DFT results

With PBEsol, we obtain for a freestanding sheet of GeSe (in-plane εxx = εyy = -2%) a calculated energy band gap of 0.55 eV.
With HSEsol, we obtain for Mg₃Zn₂CdTe₆ (P31m) a calculated energy band gap of 2.20 eV.
With PBEsol, we obtain for Ti₂NbVSi₄ (Pmmm) a volume of 14.1 Å³/atom.
With PBE, we obtain for Mo₆Cr₆Fe (R3̄m) a volume of 13.5 Å³/atom.
Calculations on AlCl₃ (C2/m) (P = 2 GPa) with PBE+D3(BJ) yield a calculated smallest valence-to-conduction band gap at the same k-point of 5.080 eV.
With PBEsol, we obtain for Ga₂AlN₃ (Immm) (-2% strain applied along the [100] axis) a lowest zone-center optical phonon frequency (negative if imaginary) of 173.8 cm^-1 and a ⟨ε∞⟩ of 6.847.
Calculations on MoZrV2Si4 (Pmm2) with PET-OMat-S (machine-learned potential) yield a K0 of 149 GPa.
With r²SCAN, we obtain for Ba₂TiSnO₆ (P4mm) a calculated energy band gap of 3.02 eV.